Calculated properties

Calculations on a single Ir adatom on clean ZrN(100) with r2SCAN+rVV10 (remark: the program warned about an electronic state) yield a distance to the nearest Zr atom (at the easiest hop's saddle) of 2.51 Å, a height above the clean surface's outermost atom (at the easiest hop's saddle) of 2.06 Å, a Bader charge (at the easiest hop's saddle) of -1.12 e and a magnitude of its Hirshfeld spin moment (at the easiest hop's saddle) of 0.10 μB.

Calculations on the Ti monomer at an A step (square microfacet) on Zr(0001) with PBEsol (remark: functionals disagree on its spin) yield a distance to the nearest Zr atom (at the step's foot) of 2.75 Å and a magnitude of its Hirshfeld spin moment (at the step's foot) of 0.86 μB.